DFT results

[r²SCAN+rVV10 with HSE06 band edges] galena (lead(II) sulfide) (Fm3̄m), hydrogen interstitial defect, under the most favourable growth conditions for the dopant, Δμ_H = -0.71 eV relative to the elemental phase (remark: not checked against measurements): formation energy E_f of the defect with charge +1 for a Fermi level at the top of the valence band = 1.19 eV, formation energy E_f of the defect with charge -1 for a Fermi level at the top of the valence band = 2.54 eV, defect formation energy with E_F halfway between the VBM and CBM = 1.60 eV
[r2SCAN] HfZrO4 (Pc), Al on Hf's site next to Ta on Hf's site, an ordered alloy, in its lowest form at each charge (remark: not checked against measurements): ε(0/-) − E_v = 4.22 eV, pressure coefficient of the (0/-1) transition level relative to the valence band maximum = 15 meV/GPa, pressure dependence of the (0/-1) level depth below E_C, d(E_C − E_T)/dP = -2 meV/GPa
[harmonic transition-state theory on r²SCAN+rVV10//rev-vdW-DF2] elementary step SiH₄* → SiH₃* + H* on NiSi(111) (Ni/Si termination, Cl precoverage 6.9 nm⁻²), periodic surface cell of 1.16 square nanometres (remark: the same calculation in rev-vdW-DF2 missed its lab check on clean surfaces' barriers; any barrier to entering the layer is left out): log10 of the reactive uptake coefficient at 300 °C, excluding site blocking by the layer = -3.1
[LAK on r²SCAN geometries] non-crystalline In-Ga oxide of metal composition In:Ga = 2:1, O atom (bonded to 2 In and 1 Ga; 3.84 Å from the defect) at an O vacancy (charge 0; the missing O was bonded to 2 In and 1 Ga; nearest metals In at 1.7 Å, In at 1.9 Å, Ga at 2.0 Å, In at 3.6 Å and In at 3.8 Å) (remark: such values missed their lab check; a learned potential made the glass): ¹⁷O quadrupole coupling constant (C_Q) = 4.39 MHz